When a polycrystalline CsCl-type NiAl interconnect with a 0.5 nm non-conducting liner (aspect ratio 2, 295 K, diffuse walls, grain length = line width) is calculated with r2SCAN + a Boltzmann-Landauer line model (remark: not checked against measurements; some of the line model's inputs missed their lab checks; the comparison may favor copper; the grain boundaries' resistance may not be converged; the grain boundaries' resistance may depend on the cell), the resistance normalised to a Cu line with a 2 nm liner, 10 nm wide trench is 1.07, the resistance normalised to a Cu line with a 2 nm liner, 20 nm wide trench is 1.80 and the resistance normalised to a Cu line with a 2 nm liner, 50 nm wide trench is 2.46.

We ran r2SCAN + a Boltzmann-Landauer line model on a polycrystalline fcc Au metallization line with a 0.5 nm insulating liner (aspect ratio 2, 295 K, diffuse walls, grain length = line width) (remark: not checked against measurements; some of the line model's inputs missed their lab checks; the comparison may favor copper; the functionals differ widely on the bulk resistivity; the grain boundaries' resistance may not be converged; the grain boundaries' resistance may depend on the cell) and found that its resistance normalised to a Cu line with a 2 nm liner, 10 nm wide trench is 0.639, its resistance normalised to a Cu line with a 2 nm liner, 20 nm wide trench is 1.04 and its resistance normalised to a Cu line with a 2 nm liner, 50 nm wide trench is 1.36.